| Formula | System | Functional | Remark | Segregation energy to the free surface, referenced to a substitutional solute in bulk Cu, most favourable site on either fracture surface (negative favours segregation) [eV] |
|---|---|---|---|---|
| fcc Cu Σ3(111)[1-10] symmetrical tilt grain boundary with S solute | one solute atom per 0.66 nm² | DFT-r2SCAN | not checked against measurements | -2.22 |